DFT-PBEsol predicts that the (11-20) surface plane of CuAg6 (R-3) (11.2 Å film) has a γ_surf of 1.25 J/m2.
DFT-r2SCAN predicts that the (10-10) surface of La3Ir2PtSn3 (P-62m) (13.0 Å film) has a γ_surf of 1.10 J/m2.
DFT-r2SCAN predicts that the (10-10) surface of Hf6In2N (P-3m1) (10.8 Å film) has a γ_surf of 1.60 J/m2.
DFT-HSE06 predicts that the (10-10) surface plane of NaClF2 (R-3m) (7.5 Å film) (remark: doubtful: it includes the strain energy of another functional's geometry) has a γ_surf of 0.28 J/m2.
DFT-HSE06 predicts that the (110) surface plane of Y5Te (P4/mmm) (10.7 Å film) (remark: doubtful: it includes the strain energy of another functional's geometry) has a γ_surf of 0.85 J/m2.
PET-OMat-S (machine-learned potential) predicts that the (001) surface plane of Zn3Ag2Au6 (C2/m) (10.3 Å film) has a γ_surf of 1.02 J/m2.
DFT-r2SCAN predicts that the (100) surface plane of zinc diarsenide (P43212) (8.0 Å film) has a γ_surf of 0.81 J/m2.
rigid-ion Morse (force field) gives the (100) surface plane of zinc orthosilicate (I-42m) (11.8 Å film) a γ_surf of 1.24 J/m2.
r2SCAN+D3(BJ) predicts that the (100) surface plane of ZnIr3 (I4/mmm) (9.6 Å film) has a γ_surf of 3.22 J/m2.
DFT (LDA) predicts that the (10-10) surface plane of CuNi2Co2 (P-3m1) (8.5 Å film) (remark: doubtful: it includes the strain energy of another functional's geometry) has a γ_surf of 3.53 J/m2.
r2SCAN+SOC gives the (100) surface plane of AlIr4 (I4/m) (9.0 Å film) a γ_surf of 3.15 J/m2.
DFT-PBEsol gives the (10-11) surface plane of Sn4Rh3 (R-3m) (10.5 Å film) a γ_surf of 1.08 J/m2.
EAM (force field) gives the (100) surface plane of Mo8W (I4/mmm) (9.4 Å film) a γ_surf of 2.43 J/m2.
DFT-r2SCAN gives the (001) surface plane of ordered Sn0.5Ge0.5O2 (C2/m) (22.3 Å film) a γ_surf of 0.64 J/m2.
DFT-PBEsol gives the (11-20) surface of ZnAlPS (R3m) (13.4 Å film) a γ_surf of 0.75 J/m2.
DFT-r2SCAN predicts that the (110) surface plane of AuPtScMg (F-43m) (6.9 Å film) has a γ_surf of 1.18 J/m2.
DFT-PBEsol gives the (010) surface plane of ordered AlP0.6As0.4 (Cm) (7.8 Å film) a γ_surf of 0.90 J/m2.
DFT-PBEsol predicts that the (0001) surface plane of AlAu (P63/mcm) (4.8 Å film) has a γ_surf of 1.07 J/m2.
DFT-PBEsol predicts that the (100) surface plane of ordered In0.8Ga0.2P0.8As0.2 (Imm2) (6.2 Å film) has a γ_surf of 0.72 J/m2.
DFT-PBEsol predicts that the (10-11) surface plane of Ag2SrTe2 (P-3m1) (10.6 Å film) has a γ_surf of 0.21 J/m2.
DFT-r2SCAN gives the (001) surface plane of barium metatitanate (P21/m) (12.6 Å film) a γ_surf of 0.40 J/m2.
DFT-r2SCAN predicts that the (100) surface plane of Al2Ti2Hf (P4/mbm) (7.4 Å film) has a γ_surf of 2.13 J/m2.
r2SCAN+SOC predicts that the (100) surface of Sr8Ag (I4/mmm) (20.5 Å film) (remark: doubtful: it includes the strain energy of another functional's geometry) has a γ_surf of 0.34 J/m2.
DFT (LDA) gives the (010) surface of Sc2Ni2Zn (Immm) (10.2 Å film) (remark: doubtful: it includes the strain energy of another functional's geometry) a γ_surf of 2.02 J/m2.
DFT-HSE06 gives the (0001) surface of Nb3W (R-3m) (4.6 Å film) (remark: doubtful: it includes the strain energy of another functional's geometry) a γ_surf of 2.86 J/m2.
DFT-PBEsol gives the (110) surface of Ti2Ag5 (I4/mmm) (4.1 Å film) a γ_surf of 1.48 J/m2.
HISS gives the (100) surface plane of Fe2YBSi (I4mm) (5.6 Å film) (remark: doubtful: it includes the strain energy of another functional's geometry) a γ_surf of 1.75 J/m2.
MS0 gives the (100) surface plane of Al5Cu4Co (C2/m) (15.0 Å film) (remark: doubtful: it includes the strain energy of another functional's geometry) a γ_surf of 1.82 J/m2.
DFT-r2SCAN predicts that the (100) surface of Ti2Au3 (P4/nmm) (10.1 Å film) (remark: doubtful: it includes the strain energy of another functional's geometry) has a γ_surf of 1.90 J/m2.
CHGNet 0.3.0 (machine-learned potential) gives the (010) surface plane of InSc2N3 (C2/c) (14.4 Å film) a γ_surf of 0.94 J/m2.
DFT-r2SCAN predicts that the (100) surface plane of europium dicarbide (I4/mmm) (3.8 Å film) has a γ_surf of 0.89 J/m2.
rev-vdW-DF2 predicts that the (101) surface plane of AuZr8 (I4/mmm) (11.6 Å film) (remark: doubtful: it includes the strain energy of another functional's geometry) has a γ_surf of 1.84 J/m2.